Calculated properties

When the band of the umbrella of CH3 bonded to N (4 modes per cell) at the reacting site after the step O-Mo(NMe2)3* → O-MoH(NMe2)2* + MeN=CH2 (earlier: Mo(NMe2)4 binds at O-H and loses NMe2 as HNMe2) on OH-terminated α-cristobalite SiO$_{2}$(101) with 4.9 single Si-OH groups per nm² (1.6 nm² per periodic cell) is calculated with rev-vdW-DF2 (remark: not checked against measurements; the product may have lower forms), the IR intensity per cell with the field normal to the surface is 2.1 km/mol.

When K on Ti's site in TiSi (Pnma) (rich limits set by the pure elements or spontaneous vacancies, ignoring other compounds) is calculated with RPBE on r²SCAN geometries (remark: not checked against measurements), the K impurity formation energy in the Ti-rich limit, referenced to bulk K is 6.01 eV and the K impurity formation energy in the Si-rich limit, referenced to bulk K is 4.53 eV.

We ran HSE06-D3(BJ) on r²SCAN+rVV10 geometries on one H atom on an unsupported h-BN monolayer with a 21.8° misorientation tilt boundary of five- and seven-membered rings bearing B–B bonds (permeation TS, relaxed defect asymmetric about the sheet plane, one side designated upper) and found that its net magnetic moment is 1 μB.

When an O atom (neighbours Zn at 1.94 Å (which has 4 O), Zn at 1.98 Å (4 O), Zn at 2.01 Å (4 O), Zn at 2.17 Å (5 O); 2.06 Å from the defect) at an O vacancy (charge +2; the missing O was bonded to 4 Zn; nearest metals Zn at 1.9 Å, Zn at 2.0 Å, Zn at 2.2 Å, Zn at 2.5 Å and Zn at 3.4 Å) in amorphous InGaZnO_x (In/Ga/Zn molar ratio 1/1/4) is calculated with LAK on r²SCAN geometries (remark: such values missed their lab check; a learned potential made the glass; includes a lasting rearrangement of the glass; the sign means little, as η is near 1), the ¹⁷O C_Q is -2.79 MHz and the quadrupolar asymmetry parameter η$_{Q}$ is 0.98.

When the reaction N-H* + FeCp2 → N-Fe(C5H5)* + CpH (first ligand exchange) on NH$_{2}$/NH-terminated β-Si$_{3}$N$_{4}$(0001) (6.0 NH$_{2}$ nm⁻², 6.0 NH nm⁻²) (in-plane supercell area 1.50 nm²) is calculated with transition-state theory on ωB97M-V//r²SCAN+rVV10 (remark: r2SCAN+rVV10 missed its lab check on barriers; a spin crossing wasn't calculated; its electronic state is in doubt), the log10(k/s⁻¹) from the adsorbed state at 100 °C is -22.2, the log10(k/s⁻¹) from the adsorbed state at 200 °C is -14.6, the log10(k/s⁻¹) from the adsorbed state at 300 °C is -9.7 and the log10(k/s⁻¹) from the adsorbed state at 400 °C is -6.2.

When an O atom (neighbours In at 2.10 Å (which has 3 O), In at 2.10 Å (5 O), In at 2.24 Å (6 O); 2.3 Å from the defect) at an O vacancy (charge 0; the missing O was bonded to 4 In; nearest metals In at 1.4 Å, In at 2.0 Å, In at 2.4 Å, In at 2.8 Å and Zn at 3.7 Å) in a-In-Zn-O (cation ratio In:Zn = 2:1) (1 eV broadening, energies calibrated against the measured ZnO peak) is calculated with r²SCAN with half a core hole (remark: not checked against measurements; a learned potential made the glass), the cross section at the 1st of 4 maxima in the O K-edge NEXAFS spectrum is 0.93 Mb, the O K-edge absorption cross section at the 2nd of 4 peaks is 0.82 Mb, the O K-edge NEXAFS cross section at the 3rd of 4 maxima is 0.48 Mb and the peak absorption cross section σ$_{peak}$ at the oxygen K edge (4th peak out of 4) is 0.52 Mb.

We ran DFT (PBEsol) on Zr at the Σ3 symmetric tilt boundary with (112) boundary plane and [1$\bar{1}$0] tilt axis in fcc Rh (1 solute atom per 0.71 nm²) (remark: only its sign in r2SCAN was checked against measurements) and found that its effect of solute on work of separation, per solute atom, Rice-Wang (positive = cohesion-enhancing, negative = embrittling), without solute rearrangement to other surface sites is -0.02 eV.

When the reaction Cu(acac)2* → Cu(acac)* + acac* on Al-terminated θ-CuAl2(001) precovered with 1.1 acac per nm² (1.83 nm² cell, acac: acetylacetonate) is calculated with rev-vdW-DF2 (remark: the saddle has no imaginary mode on a rigid slab), the TS Cu···O distance (bond cleavage) is 3.07 Å and the q$_{ads}$(TS), net Bader charge is -3.95 e.

We ran hybrid DFT (HSE06) on an Au$_{\mathrm{Zr}}$ center in m-zirconia (charge +2, spin 1/2, about C1 symmetry, nucleus: O with 3 Zr at 2.07 to 2.13 Å, 2.66 Å from the atom with the most spin) and found that its ¹⁷O Fermi contact term is -9.44 MHz, its ¹⁷O dipolar hyperfine coupling T (A∥ = a$_{iso}$ + 2T) is -11.7 MHz, its Voronoi spin population of the atom is 0.068 electrons, its spin-up minus spin-down s occupation in the atom's PAW sphere is 0.002 electrons and its PAW-sphere p spin population of the atom is 0.060 electrons.

We ran PBEsol on HSE06 geometries on Li$_{\mathrm{Ga}}$-As$_{\mathrm{N}}$ in α-gallium nitride (charge +1, spin 1/2, about C1 symmetry, nucleus: Ga with 4 N at 1.91 to 2.26 Å and 1 Li at 2.51 Å, 4.02 Å from the atom with the most spin) (remark: a lower, rearranged state exists; the isotropic part lacks core polarization) and found that its ⁶⁹Ga isotropic hyperfine coupling is 22.3 MHz and its Ga-69 dipolar hyperfine constant A$_{dip}$ (A∥ = A$_{iso}$ + 2A_dip) is 2.58 MHz.

When H interstitial in amorphous Sn-Zn-O (Sn:Zn = 1:2) (site-averaged, O coordinated to 3 Zn) is calculated with DFT (r2SCAN) (remark: a learned potential made the glass; not checked against measurements), the energy relative to the average O site, charge +1 is -0.55 eV.

We ran r²SCAN + T-matrix on Cr on Si's site in diamond cubic Si (Fd-3m) (neutral, 2 unpaired electrons) (remark: not checked against measurements; leaves out scattering by the defect's spin or reorientation) and found that its f$_{res}$,min from the phonon scattering phase shifts, sharp or broad resonance is 3.0 THz.

We ran r²SCAN+rVV10 on the band of the antisymmetric N-C stretch of CH3 bonded to N (the highest in wavenumber of 3 such; one mode per cell) at the reacting site after the step Hf(NMe2)4 → Hf(NMe2)3* + NMe2* on bare (10$\bar{1}$0) surface of AlN (0.9 nm² per periodic cell) (remark: the product may have lower forms) and found that its avg. bond length (stretching bonds) is 1.443 Å and its interatomic force constant along the bond axis, from the Cartesian Hessian is 20.7 eV/Å².

We ran optB88-vdW//rev-vdW-DF2 on the elementary step CH$_{3}$CH(CH$_{3}$)OH(ad) → CH$_{3}$CH(CH$_{3}$)O(ad) + H(ad) on acac-modified Ir(111) (ligand density 3.1 nm⁻²) (1.61 nm² cell, acac: acetylacetonate) (remark: the same calculation in rev-vdW-DF2 missed its lab check on clean surfaces' barriers; the layer has a lower arrangement that the search missed; the search may have missed a lower arrangement of the layer) and found that its activation energy from the adsorbed reactant is 0.99 eV and its E$_{TS}$ relative to the gas-phase reactant is 0.44 eV.

When the reaction MoO2(acac)2* → MoO2(acac)* + acac* on Mo(321) precovered with 9.0 NH per nm² (1.67 nm² cell, acac: acetylacetonate) is calculated with optB88-vdW//rev-vdW-DF2 (remark: the same calculation in rev-vdW-DF2 missed its lab check on clean surfaces' barriers; the layer rearranges into a higher form than its reference, and a lower one may exist; the barrier may be far too high, as the path may not begin at the reactant's lowest pose; the surface itself rearranges; the search may have missed a lower arrangement of the layer; only an estimate, as no saddle converged), the activation energy from the adsorbed reactant is 1.12 eV.

When an O atom (of a hydroxyl; neighbours Ga at 1.87 Å (which has 4 O), In at 2.18 Å (5 O); H at 0.990 Å; 0.99 Å from the defect) at interstitial H (charge +1; as a hydroxyl; nearest metals In at 2.5 Å, Ga at 2.5 Å, Zn at 2.9 Å, In at 2.9 Å and In at 3.1 Å) in amorphous InGaZnO_x (In/Ga/Zn molar ratio 5/1/3) (1 eV broadening, energies calibrated against the measured ZnO peak) is calculated with r²SCAN with half a core hole (remark: not checked against measurements; a learned potential made the glass; includes a lasting rearrangement of the glass), the cross section at the 1st of 3 maxima in the O K-edge NEXAFS spectrum is 1.09 Mb, the O K-edge absorption cross section at the 2nd of 3 peaks is 1.17 Mb and the O K-edge NEXAFS cross section at the 3rd of 3 maxima is 0.90 Mb.